Simulation summary

- RhPtGe2 [Pmn21]: HSE03 electronic DOS in a window of about ±0.2 eV centered on the Fermi energy 0.126 states/eV per atom
- CsMgInAs2 [C2/m, #12], (010)-oriented surface, slab thickness = 8.8 Å: MS0 (remark: doubtful: it includes the strain energy of another functional's geometry) surface energy σ 0.45 J m⁻²
- ScAuCuGa [F-43m, #216], (110)-oriented surface, slab thickness = 8.9 Å: r2SCAN+SOC (remark: doubtful: it includes the strain energy of another functional's geometry) surface energy σ 1.22 J m⁻²
- GaAlS3, neutral Vac_S defect (next to 3 Al and 1 Ga) in a sheet, pure-element reservoirs, 20-atom supercell: r2SCAN+D3(BJ) (remark: doubtful: it includes the strain energy of another functional's geometry) defect formation energy 2.94 eV
- GaAlTe3 [Cc, #9]: r²SCAN conduction-band effective mass 0.24 m_e
- RhPdZnAl [P4mm, #99]: r²SCAN ΔE_f -0.83 eV per atom
- K6O2Se [P-31m, #162]: r²SCAN conduction-band effective mass 0.39 m_e
- LaCuS2 [Pnma, #62], (100)-oriented surface, slab thickness = 14.3 Å: r²SCAN calculated energy gap 1.92 eV
- MoPd5, (10-10)-oriented slab, thickness ≈ 8 Å, indexed as {11-20} in the underlying hexagonal cell, Ag substituted for the outermost Pd: GGA-PBEsol electronic DOS in a window of about ±0.2 eV centered on the Fermi energy 0.902 states/eV per atom
- Sr6AgPt [R-3]: GGA-PBEsol electronic DOS in a window of about ±0.4 eV centered on the Fermi energy 0.752 states/eV per atom, enthalpy of mixing ΔH_mix from the R-3c end members Sr3Pt and Sr3Ag -11.57 meV/atom
- CaLaSi2 [Cmcm, #63], (001)-oriented surface, slab thickness = 16.4 Å: r2SCAN+D3(BJ) electronic DOS in a window of about ±0.2 eV centered on the Fermi energy 0.470 states/eV per atom
- Rb2Te5 [C2/m, #12], neutral Vac_Rb defect, 28 atoms per supercell: r²SCAN average outward breathing displacement of the defect's nearest neighbours -0.022 Å, maximum change in position of a host atom 0.197 Å
- CoCuAl2 [Fm-3m], (110) surface, 10.2 Å film: WC (remark: doubtful: it includes the strain energy of another functional's geometry) surface energy σ 1.61 J m⁻²
- VSn2 [P6222, #180], (0001)-oriented surface, slab thickness = 9.7 Å: MACE-MPA-0 (machine-learned potential) surface energy σ 0.57 J m⁻²
- MgScCu2Ga2 [P-3m1, #164]: N12 electronic DOS in a window of about ±0.4 eV centered on the Fermi energy 0.444 states/eV per atom
- Ca2Cu3InSn4 [P-4m2, #115]: r²SCAN electronic DOS in a window of about ±0.4 eV centered on the Fermi energy 0.246 states/eV per atom